1. single Re_ad on Mo(110) + 0.5 ML O (2×1 adlayer in 3-fold hollows), including any reaction with the surface: r2SCAN+rVV10 (remark: this method missed its lab check; it reacts with the surface, and a lower structure may well be missing) −E_ads, relative to the free atom (positive for stable adsorption) 4.76 eV